Simulation summary

crystal, symmetry, system, theory, remark, result
ZrTi3O8, Cmmm, +4.5% shear strain between [100] and [010], r2SCAN+D3(BJ)-ATM, without LO-TO splitting, top zone-centre optical mode 807 1/cm
Co2RuSi6, "P-3m1, no. 164", -, PET-OMat-S (machine-learned potential), -, G_VRH 52.93 GPa; VRH Young's modulus 142.4 GPa; c11 211.9 GPa; c12 103.6 GPa; c13 131.5 GPa; c33 228.6 GPa